DFT results

1. K3CrMo2O6 [C2/m]: vdW-DF-C09 (remark: not the ground state) magnetization M 0.25 μB/atom
2. SmNi2P2 [Fmmm], +3% biaxial strain in the (001) plane: HSE03 magnetization M 0.00 μB/atom
3. Mn2C [Pnnm]: rMS-RPBEl magnetization M 1.67 μB/atom
4. CsNdS2 [P63/mmc], at 3 GPa: SOGGA magnetization M 0.75 μB/atom
5. trimanganese silicide [P63/mmc]: DFT-r2SCAN (remark: not the ground state) magnetization M 2.40 μB/atom
6. CaMnSiCO6 [R3]: r2SCAN+rVV10 magnetization M 0.50 μB/atom
7. ZnFeP2O7 [P1]: r2SCANh magnetization M 0.36 μB/atom
8. FeCoGa2 [C2/m]: r2SCAN+rVV10 (remark: doubtful: it relaxed to a cell whose proportions differ from the given one's by over 8%) magnetization M 0.25 μB/atom
9. CrMn2Ni [Fm-3m], +3.6% biaxial strain in the (001) plane, other dimensions held: DFT-r2SCAN magnetization M 3.01 μB/atom
10. LaCo2Si2 [I4/mmm], on the lattice of LaOs2Si2: DFT-PBEsol magnetization M 0.23 μB/atom
11. VTl2F4 [I4/mmm], +2.4% biaxial strain in the (001) plane: AM05+U magnetization M 0.43 μB/atom
12. Mn3FeRh2 [P4/mmm]: r2SCAN+SOC magnetization M 2.53 μB/atom
13. TiFeCoGa [F-43m], on the lattice of TiFeCoAl: vdW-DF2 magnetization M 0.00 μB/atom
14. CaRuNiO6 [P312], on the lattice of BaRuNiO6: LDA+U magnetization M 0.22 μB/atom
15. TlFeB2O6 [R-3], on the lattice of InFeB2O6: DSH magnetization M 0.50 μB/atom
16. rhombohedral bismuth iron oxide, -1% biaxial strain in the (10-10) plane: DFT-HSE06 magnetization M 0.00 μB/atom [experiment: BiFeO3 (perovskite): saturation moment per atom = 0.01 μB (in a saturating field, 5 K, weak ferromagnetism of canted antiferromagnet, epitaxial film, SQUID magnetometry)]